DFT results

P migration along the Si⁰–Si²⁺–O path at the Si(110)/SiO2 interface (model A, entry 40, Si–Si distance 2.33 Å, Si–O–Si angle 145°) by PET-MAD (a learned potential) → migration barrier height ΔE_m 0.46 eV
elementary silicon diffusion step along the O–Si⁴⁺–O linkage in model A of the Si(001)–SiO2 boundary with -0.3% applied strain (around site 17, Si–O–Si = 142° and 165°) by r2SCAN (VASP, on a learned potential's structure) → migration barrier height ΔE_m 0.35 eV
O diffusion along the Si⁰–Si¹⁺–O pathway at the Si(111)/SiO2 interface (model E, entry 21, Si–Si bond length 2.38 Å, Si–O–Si bond angle 127°) under -1.5% strain by r2SCAN (VASP, on a learned potential's structure) → migration barrier height ΔE_m 5.25 eV
Si(110)/SiO2 interfacial As migration (path Si⁰-Si³⁺-O, model C, entry no. 40, r(Si-Si) = 2.34 Å, θ(Si-O-Si) = 140°) by HSE06 (CP2K, on relaxed structures, spin orbit: False) → migration barrier height ΔE_m 1.46 eV
single F hop via Si⁰-Si²⁺-O (q = -1, Si(001)/SiO2 interface, model A, entry no. 22, r(Si-Si) = 2.38 Å, θ(Si-O-Si) = 139°) by HSE06 (CP2K, on relaxed structures, arrangements: 3, test path: True) → migration barrier height ΔE_m 0.3 eV
sulfur diffusing across site 12 along the 136° Si³⁺-O-Si⁴⁺ bridge at the SiO2/Si(110) interface (model C) by r2SCAN (CP2K, relaxed, arrangements: 3, test path: True) → migration barrier height ΔE_m 0.88 eV
lithium diffusion step along O-Si⁴⁺-O (around 20, 144° and 132° Si-O-Si angles) in model A of the +1.0%-strained Si(001)–SiO2 boundary with overall charge +1 by HSE06 hybrid DFT → migration barrier height ΔE_m 0.38 eV
H hopping along Si¹⁺-Si²⁺-O at a Si(110)/SiO2 interface, model H (entry 51: Si-Si 2.36 Å, Si-O-Si 144°) by HSE06 hybrid DFT → migration barrier height ΔE_m 1.21 eV
B migration along Si⁴⁺-O-Si⁴⁺ in amorphous SiO2 (model A, across site 1, Si-O-Si angle 119°) by HSE06 hybrid DFT → migration barrier height ΔE_m 0.9 eV
Sb migration along the Si⁰–Si²⁺–O path at the Si(110)/SiO2 interface (model A, entry 66, Si–Si distance 2.34 Å, Si–O–Si angle 151°) by r2SCAN (VASP, relaxed, arrangements: 3, test path: True) → migration barrier height ΔE_m 1.02 eV
selenium diffusing along the 126° Si(IV)-O-Si(IV) linkage (no. 16) in model F of amorphous SiO2 by HSE06 hybrid DFT → migration barrier height ΔE_m 0.11 eV
Na migration along the O–Si⁴⁺–O path in a-SiO2 (model A, around site 90, Si–O–Si angles 141° and 158°) by HSE06 (VASP, on relaxed structures, hybrid on mesh: True) → migration barrier height ΔE_m 0.95 eV